formula & symmetry & theory & ρ [g/cm3] & decomposition energy ΔE_d (compound minus competing phases) [meV/atom] & cohesive energy [eV atom⁻¹] & DOS at E_F [per eV per atom] \\
\hline
rhombohedral Ni4P3S5 & #146 & r2SCAN & 4.67 & 54 & 4.03 & 0.31 \\